Simulation summary

HSE06 defect and phase energies in mass action run on 10^18.2 cm⁻³ Cd-doped GaSe from growth at 900 °C and anion share 1 finished: supersaturation Δμ = 0.325 eV
HSE (33% exact exchange) defect energies in mass action run on 500 °C-annealed GaAs with a GaP content of 5% and zinc doping of 10^16 cm⁻³ (growth conditions: 700 °C, anion share 0.89, 10^−2 bar hydrogen) finished: supersaturation Δμ = -1.23 eV